Simulation summary

1. gas-phase reaction GeH3(NMe2) → GeH3 + NMe2: a collision-limit estimate on ωB97M(2)//PBE0-D3(BJ) (remark: not checked against measurements) log₁₀ of the upper-bound high-pressure-limit rate coefficient in s⁻¹ at 200 °C -14.8, log₁₀ of the upper-bound high-pressure-limit rate coefficient in s⁻¹ at 300 °C -9.0, log₁₀ of the upper-bound high-pressure-limit rate coefficient in s⁻¹ at 400 °C -4.9